Calculated properties

Li₂ZnSnSe₂Te₂ (C2) | HSE | electron band mass: 0.19 m0